| crystal | symmetry | case | functional | surface energy [J/m2] |
|---|---|---|---|---|
| BiOS | Cmce | (101) surface | r2SCAN+rVV10 | 0.51 |
| NbSi | Pnma | (210) surface | r2SCAN+rVV10 | 1.56 |
| Li2BaGeTe4 | I-42m | (100) surface | r2SCAN | 0.33 |
| AlNi$_{6}$Ge | P4/mmm | (001) surface | r2SCAN | 2.23 |
| ReTiHf | Imma | (103) surface | r2SCAN | 2.59 |
| Sn$_{5}$Y$_{12}$S$_{28}$ | P1 | (101) surface | r2SCAN+rVV10 | 0.72 |
| NdNaS$_{2}$ | R$\bar{3}$m | (10$\bar{1}$4) surface | r2SCAN+rVV10 | 0.59 |
| BaCa$_{6}$O$_{17}$P$_{4}$ | R$\bar{3}$m | (01$\bar{1}$2) surface | r2SCAN | 0.92 |